Crystal	Symmetry	Functional	Result
MnRe2B	Cmcm	DFT (PBEsol)	density 16.08 g/cm³; states at Fermi level 0.70 per eV per atom
NbNi2Si	P21	DFT (r2SCAN)	net moment 0.0 μB/atom